r2SCAN meta-GGA gives monoclinic Sc₂GeO₅ (space group C2/c) a K_0 of 129 GPa. r2SCAN+rVV10 predicts that rhombohedral Bi₁₀Te₃ (space group R3̄m) has a K_0 of 34 GPa. r2SCAN meta-GGA predicts that orthorhombic Y₄Ni₃Zn (space group Pmm2) has a K_0 of 75 GPa. r2SCAN meta-GGA gives orthorhombic SrPd₄Si₂ (space group Cmmm) a K_0 of 110 GPa. r2SCAN+rVV10 gives monoclinic Rh₂Pt₇ (space group C2/m) a K_0 of 269 GPa. r2SCAN+rVV10 predicts that Sr4SiP4 (space group P-43n) has a K_0 of 55 GPa. r2SCAN meta-GGA gives monoclinic PaTaO₅ (space group C2/c) a K_0 of 206 GPa. r2SCAN meta-GGA predicts that LaMgCu (space group P-62m) has a K_0 of 50 GPa. r2SCAN+rVV10 gives orthorhombic Bi₂TeS₂ (space group Pnma) a K_0 of 22 GPa. r2SCAN meta-GGA gives hexagonal MgRh₆As₄ (space group P6̄m2) a K_0 of 191 GPa. r2SCAN+rVV10 predicts that orthorhombic Nb₃Cl₇ (space group Cmce) has a K_0 of 32 GPa. r2SCAN meta-GGA gives rhombohedral CdGa₄Sb₄Se (space group R3m) a K_0 of 53 GPa. r2SCAN meta-GGA predicts that Ta2Pt3Se8 (space group Pbam) has a K_0 of 30 GPa. r2SCAN meta-GGA gives rhombohedral CaNi₃ (space group R3̄m) a K_0 of 116 GPa. r2SCAN meta-GGA gives cubic Y₆Al₂O (space group Fm3̄m) a K_0 of 65 GPa. r2SCAN meta-GGA gives tetragonal MgZr₃Pd₁₂ (space group P4/mmm) a K_0 of 171 GPa.